Ga3AlO6 (Cm), N substituting for O (site 3 of 6), 16.7% N; DFT (r2SCAN) (remark: doubtful); total magnetization of the cell: 1 μ_B; largest local magnetic moment (spin contribution): 0.565 μ_B
ordered AlP0.25As0.5Sb0.25 (Pmm2), neutral vacant P site, simulation box of 32 atoms; DFT (PBEsol); total magnetization of the cell: 0.998 μ_B; largest local magnetic moment (spin contribution): 0.067 μ_B
epsilon-FeSi, Mn at the Fe position, 1-in-16 replacement; DFT (r2SCAN) (remark: doubtful: the moment doesn't fit the electron count, so bands are partly filled on this k-mesh); total magnetization of the cell: 17.57 μ_B; largest local magnetic moment (spin contribution): 2.653 μ_B
MgCdZn2O4 (Pm), Au substituting for Mg, 1 in 4; DFT (PBE); total magnetization of the cell: 0.941 μ_B; largest local magnetic moment (spin contribution): 0.265 μ_B
ordered W0.5Mo0.5SSe (P-6m2), Ga at the W position, 1-in-4 replacement; DFT (LDA) (remark: doubtful: the moment doesn't fit the electron count, so bands are partly filled on this k-mesh); total magnetization of the cell: 0.502 μ_B; largest local magnetic moment (spin contribution): 0.041 μ_B
Y2LuScO6 (R3), Cd substituting for Y (site 2 of 2), 1 in 8; DFT (PBE); total magnetization of the cell: 1 μ_B; largest local magnetic moment (spin contribution): 0.092 μ_B
ordered Ga0.25Al0.75N (P-42m), Pb at the Ga position, (001)-oriented, in-plane biaxial strain of -3%, 1 of 4 sites doped; DFT (PBEsol); total magnetization of the cell: 0.969 μ_B; largest local magnetic moment (spin contribution): 0.147 μ_B
GaB3P4 (P-43m), neutral vacant P site, simulation box of 32 atoms; DFT (PBE) (remark: doubtful: the moment doesn't fit the electron count, so bands are partly filled on this k-mesh); total magnetization of the cell: 0.889 μ_B; largest local magnetic moment (spin contribution): 0.093 μ_B
ordered Si0.5Sn0.5 (F-43m), neutral vacant Sn site, simulation box of 32 atoms; PW91; total magnetization of the cell: 0.004 μ_B; largest local magnetic moment (spin contribution): 0.000 μ_B
ordered InSb0.25As0.75 (P-43m), neutral vacant Sb site, simulation box of 32 atoms; B3LYP; total magnetization of the cell: 1 μ_B; largest local magnetic moment (spin contribution): 0.028 μ_B
SnGe2SeTe2 (P3m1), neutral Te-on-Ge antisite (next to 6 Te), simulation box of 24 atoms; rev-vdW-DF2 (remark: doubtful: the moment doesn't fit the electron count, so bands are partly filled on this k-mesh); total magnetization of the cell: 1.584 μ_B; largest local magnetic moment (spin contribution): 0.299 μ_B
Cd2Zn2S3Se (P3m1), Au substituting for Cd (next to 1 S and 3 Se), 1 in 8; BLYP (remark: doubtful: the moment doesn't fit the electron count, so bands are partly filled on this k-mesh); total magnetization of the cell: 0.563 μ_B; largest local magnetic moment (spin contribution): 0.107 μ_B